Calculated properties

compound	space group	case	theory	remark	result
gaseous RhF⁻	-	quartet, anion of: rhodium monofluoride	B2GP-PLYP-D3(BJ)//ωB97X-D3(BJ)	the doublet is spin-contaminated, so the true gap may differ much; a ground state's spin is unsure	change in electronic energy from quartet to doublet 0.09 eV
stack of α-In2Se3-type In2S3 (fourfold side down), α-In2Se3-type In2S3 (fourfold side up) and α-In2Se3-type In2S3 (fourfold side down) (bottom to top) in AbBcA BaCcB CaAbC stacking	-	sites labeled bottom to top, uppercase for anions and lowercase for cations	r²SCAN+rVV10	not checked against measurements	projected weight of the lowest-energy conduction band state on layer 2 from the bottom 44 %; projected weight of the lowest-energy conduction band state on layer 3 from the bottom 46 %
reaction Al(CH3)3Cl* + Cu* → Al(CH3)2Cl* + Cu(CH3)* on Cu(111)	-	-	harmonic transition-state theory on rev-vdW-DF2	this method missed its lab check on barriers; the saddle is only one stage's, and another may be higher; DFT didn't follow the whole path	log10 of the forward reaction rate per site in s⁻¹ at unit coverages and 200 °C 11.9; log10 of the forward reaction rate per site in s⁻¹ at unit coverages and 300 °C 11.9; log10 of the forward reaction rate per site in s⁻¹ at unit coverages and 400 °C 12.0
HCOOH(ads) → CHOH(ads) + O(ads) on the Co(0001) surface	-	-	rev-vdW-DF2	this method missed its lab check; the barrier may be far too high, as the path may not begin at the reactant's lowest pose	intrinsic activation energy of the surface step, from the adsorbed reactant 0.74 eV; TS energy vs. gas-phase reactant 0.09 eV
model 2 of the SiO2/Si(001) interface	-	Si atom (bonded to 4 Si at 2.33 to 2.44 Å; 1.3 Å from the defect's centre; 1.5 Å into the Si from the interface) at an O vacancy (charge 0; 0.9 Å into the Si from the interface) in a stack	HSE06 ΔSCF	atoms' shifts narrowly missed their lab check; one small model of the interface; the frozen core made Si's shifts 12% too large in test molecules	Si 2p BE shift (zero at the mean line inside defect-free Si) -0.15 eV
amorphous mixed oxide of indium, gallium and zinc in the atomic proportions 1:3:6	-	O atom (of a hydroxyl; neighbours Zn at 1.94 Å (which has 4 O), Zn at 2.03 Å (5 O), Zn at 2.07 Å (4 O); H at 1.020 Å; 1.02 Å from the defect) at interstitial H (charge +1; as a hydroxyl; nearest metals Zn at 2.2 Å, Zn at 2.4 Å, Zn at 2.4 Å, Ga at 2.6 Å and Zn at 2.8 Å), broadening of 1 eV, energy axis shifted so the ZnO peak matches experiment	r²SCAN with half a core hole	such values missed their lab check; a learned potential made the glass; includes a lasting rearrangement of the glass	X-ray absorption onset E_onset at the O K edge (0.25 Mb criterion) 533.95 eV; center of gravity of the O K-edge absorption from 528 to 548 eV 540.34 eV; O K-edge XAS peak position (1st of 3 peaks) 537.9 eV; O K-edge NEXAFS peak energy (2nd peak out of 3) 540.9 eV; O K-edge XANES peak position (peak 3 of 3) 542.5 eV
reaction N2H4* + Br* → NH2NH* + HBr* on the Mo(110) surface	-	-	r²SCAN+rVV10//rev-vdW-DF2	not checked against measurements	reaction energy E_rxn, non-interacting separate adsorbates 1.44 eV
Ti5Si3	P63/mcm	interstitial Ti, in an open site, not as a dumbbell, lowest such form found	PBEsol + dilute-defect thermodynamics with r²SCAN vibrations	not checked against measurements	log10 of the equilibrium defect concentration per lattice site at 400 °C in the stoichiometric crystal -19.0; log10 of the equilibrium defect concentration per lattice site at 400 °C with 0.2 at.% excess Si -23.8; log10 of the equilibrium defect concentration per lattice site at 400 °C with 0.2 at.% excess Ti -16.0
gaseous MoCp(CO)2⁺	-	triplet, cation of: dicarbonyl(cyclopentadienyl)molybdenum	r²SCAN-D4//ωB97X-D3(BJ)	a ground state's spin is unsure	quintet–triplet electronic energy gap (E_Q − E_T) 0.58 eV
gaseous Nb(OMe)3	-	name: trimethoxoniobium	ωB97M-V without VV10//ωB97X-D3(BJ)	not checked against measurements	mean electronic polarisability at zero frequency 17.0 Å3
amorphous In-Ga-Zn oxide (In:Ga:Zn = 2:1:3)	-	O atom (bonded to 1 In, 1 Ga and 1 Zn; 3.29 Å from the defect) at an O vacancy (charge 0; the missing O was bonded to 2 In, 1 Ga and 1 Zn; nearest metals Ga at 1.7 Å, In at 2.1 Å, In at 2.4 Å, Zn at 2.7 Å and Zn at 2.9 Å)	r2SCAN	such values missed their lab check; a learned potential made the glass; it may ionize in a larger cell; the sign means little, as η is near 1	¹⁷O quadrupole coupling C_Q (eQV_zz/h) -3.92 MHz; EFG tensor asymmetry 0.97
fluorinated α-Al2O3(0001) with 15.3 F/nm²	-	reaction Al* + 3 F* + Zn(C2H5)2(g) → Al vacancy + AlF2(C2H5)(g) + ZnF(C2H5)(g) at a top Al atom (originally bonded to 3 O and 3 F), in-plane supercell area: 1.37 nm2	r²SCAN+rVV10	this method missed its lab check on which materials etch	total reaction energy per atom removed 5.41 eV